{"formula": "HfKCsO3", "sg": "Cmcm, #63", "xc": "r2SCAN", "electron mass (along b) [m_e]": 0.38, "electron mass (along a) [m_e]": 0.50, "electron mass (along c) [m_e]": 0.51}